Calculated properties

As substituting for Si in β-N4Si3 [P63/m] (charge 0, spin 1/2, about Cs symmetry, nucleus: N with 2 Si at 1.75 Å and 1 As at 1.85 Å, 1.85 Å from the atom with the most spin) was studied in HSE06 (remark: this charge is never the stable one), where its ¹⁴N Fermi contact hyperfine constant equals 8.31 MHz, its dipolar hyperfine coupling T of ¹⁴N (A∥ = A_iso + 2T) equals 1.55 MHz, its ¹⁴N NQCC equals -3.35 MHz, its nuclear quadrupole coupling asymmetry η equals 0.58, its net spin within the atom's Voronoi cell equals 0.027 electrons and its s contribution to the site's PAW-sphere spin magnetisation equals 0.003 electrons.